First-principles data

When cubic GaNb4S8 (gallium niobium sulfide) (space group F-43m) is calculated with PBE+D3, the spin moment of Nb is 0.00 μB.
When NbFeSb (space group F-43m) is calculated with DFT (r2SCAN), the spin moment of Nb is 0.00 μB and the spin moment of Fe is 0.00 μB.
When Nb3Au (space group Pm-3n) is calculated with revTPSS, the spin moment of Nb is 0.00 μB.
We ran DFT (PBEsol) on C15 NbCr2 (space group Fd-3m) and found that its spin moment of Nb is 0.00 μB and its spin moment of Cr is 0.00 μB.
When hexagonal NbMn2 intermetallic (space group P63/mmc) is calculated with PBE0, the spin moment of Nb is 0.50 μB and the spin moment of Mn is 4.00 μB.